DFT results

tetragonal FeRhIrPd (space group #99) was studied in r2SCAN, where its average volume per atom equals 13.8 Å³ per atom.
monoclinic Eu(CO₃)F (space group #5) was studied in r2SCAN, where its E_above_hull equals 0.0 meV per atom, its atomisation energy per atom equals 5.80 eV/atom and its crystallographic density Dx equals 5.54 g/cm^3.
hexagonal GdZnTl (space group #194) was studied in r2SCAN, where its formation enthalpy equals -0.39 eV/atom.
Within r2SCAN, hexagonal Y₁₀In₃Sn₃ (space group #189) is found to have an occupation n_4d per Y atom of 1.9, a DOS-weighted average of E − EF over occupied Y 4d states of -1.43 eV, an occupation n_5s per In atom of 1.2, a DOS-weighted average of E − EF over occupied In 5s states of -5.43 eV, an occupation n_5p per In atom of 2.6 and a DOS-weighted average of E − EF over occupied In 5p states of -1.32 eV.
Within r2SCAN, orthorhombic HfTiB₃ (space group #63) is found to have a product of resistivity and electron mean free path along the least favourable axis of 22.3 ×10⁻¹⁶ Ω m².
monoclinic Os₄Al₁₃ (space group #12) was studied in r2SCAN, where its reflectivity at 450 nm equals 39 %, its reflectivity at 550 nm equals 38 %, its reflectivity at 633 nm equals 35 % and its reflectivity at 650 nm equals 35 %.
tetragonal LaCe₃B₂₄ (space group #123) was studied in r2SCAN, where its average volume per atom equals 10.1 Å³ per atom.
tetragonal Pt₅CuSi (space group #123) was studied in r2SCAN, where its N_5d(EF) of Pt in states/(eV·Pt atom) equals 0.72, its N_3d(EF) of Cu in states/(eV·Cu atom) equals 0.41 and its N_3p(EF) of Si in states/(eV·Si atom) equals 0.33.